First-principles data

* W (space group Im-3m, No. 229), (111) surface plane, d_slab = 22.8 Å: rVV10 (remark: doubtful: it includes the strain energy of another functional's geometry) surface energy 3.79 J m⁻²; vs measured: W (bcc, Im-3m): mean surface energy = 2.8 J/m²
* L11 CuPt (space group R-3m, No. 166), (11-20) surface plane, d_slab = 9.6 Å: PET-MAD-S 1.6 (machine-learned potential) surface energy 2.18 J m⁻²